Within r2SCAN+rVV10, CsHoS$_2$ in R$\bar{3}$m, #166 is found to have an atomic volume of 28.3 Å³ per atom.